DFT results

Formula & Space group & Theory & Result \\
\hline
Mg2SBr2 & P-3m1 & r²SCAN+rVV10 & average electron effective mass 0.47 m_0 \\
Mg3FeO4 & P2_1/m & r²SCAN+U & C44 105 GPa; C55 74.3 GPa; C66 79.3 GPa; C15 9.9 GPa; C25 32.9 GPa; C35 18.4 GPa \\
InTi4S8 & R-3m & DFT-r2SCAN & reflectivity at 450 nm 28 %; reflectivity at 550 nm 37 %; reflectivity at 633 nm 37 %; reflectivity at 650 nm 35 % \\
K3Pm2TmSe6 & C2/m & r²SCAN+rVV10 & energy separation between the two highest valence bands 0.00 eV \\
Y3In3HfSe8 & R-3m & r²SCAN+rVV10 & enthalpy of formation -1.50 eV atom⁻¹ \\
SrPdGa & Pnma & DFT-r2SCAN & volume per atom 22.3 A^3/atom \\
WNiIr2 & I4/mmm & DFT-r2SCAN & theoretical E_gap with SO coupling 0.00 eV \\
CaLaRhCu & Amm2 & DFT-r2SCAN & Cu quadrupolar coupling magnitude 24.2 MHz; max. NQR freq. (Cu) 13.9 MHz \\
H9Si3N & P-1 & r²SCAN+rVV10 & C24 1.5 GPa; C25 0.9 GPa; C26 -1.5 GPa; C34 -0.7 GPa; C35 -0.8 GPa; C36 1.1 GPa \\
EuGeRuO6 & P312 & DFT-r2SCAN & theoretical energy band gap 0.34 eV \\
ScRhSn & P-62m & DFT-r2SCAN & Sc 3d electron count per atom (filled states) 1.8; Sc 3d-band center vs. EF (occupied states) -1.98 eV; Rh 4d electron count per atom (filled states) 8.5; Rh 4d-band center vs. EF (occupied states) -2.37 eV; Sn 5s electron count per atom (filled states) 1.4; Sn 5s-band center vs. EF (occupied states) -7.89 eV \\
YNi2Pt3 & P6/mmm & DFT-r2SCAN & Bader volume averaged over Y sites 15.0 Å³; Bader volume averaged over Ni sites 11.9 Å³; Bader volume averaged over Pt sites 19.5 Å³ \\
CuZnIn2 & Amm2 & DFT-r2SCAN & In 5p electron count per atom (filled states) 2.3; In 5p-band center vs. EF (occupied states) -3.58 eV \\
KLaMo2O8 & P-3m1 & DFT-r2SCAN & Bader volume averaged over K sites 20.6 Å³; Bader volume averaged over La sites 19.9 Å³; Bader volume averaged over Mo sites 11.4 Å³; Bader volume averaged over O sites 20.2 Å³ \\
FeTaSe3 & Cmc21 & r²SCAN+rVV10 & absolute value of the spin moment μS at the Fe site (SOC included) 2.80 μB \\
Ta3Mo2Rh & P4/mmm & DFT-r2SCAN & volume per atom 16.4 A^3/atom \\
PuNbO4 & C2/c & r²SCAN+U & average partial charge on plutonium by Bader partitioning 2.23 e; average partial charge on niobium by Bader partitioning 2.78 e; average partial charge on oxygen by Bader partitioning -1.25 e \\
Sr3BiO6 & P2_1/c & DFT-r2SCAN & bulk elastic modulus 93 GPa \\
LaY2Cu & P4/mmm & DFT-r2SCAN & principal component of the electric field gradient at the copper site 0.56 ×10²¹ V/m²; electric field gradient asymmetry η at the copper nucleus 0.00; Cu quadrupolar coupling magnitude 2.98 MHz; max. NQR freq. (Cu) 1.49 MHz \\
BaNi3Si2 & C2/m & DFT-r2SCAN & interband contribution to ε2 at 3 eV 7.3; interband contribution to ε2 at 5 eV 6.2 \\
SrNiAl9 & P6_3/mmc & DFT-r2SCAN & average partial charge on strontium by Bader partitioning 1.31 e; average partial charge on nickel by Bader partitioning -4.26 e; average partial charge on aluminum by Bader partitioning 0.33 e \\
Ba2Te2Se5 & Imma & r²SCAN+rVV10 & enthalpy of formation -1.00 eV atom⁻¹ \\
La5Pt6In11 & Cmmm & DFT-r2SCAN & volume per atom 23.6 A^3/atom \\
Y3Cu6Ga5 & Immm & DFT-r2SCAN & bare Drude plasma energy 4.17 eV; minimum Drude plasma frequency over polarization directions 3.67 eV; lowest plasmon frequency 14.12 eV; LSPR quality factor −ε′/ε″ (λ = 633 nm) 0.32; percentage of solar radiation absorbed by an opaque slab 39 %; visible transmittance T_vis at a film thickness of 10 nm 30 % \\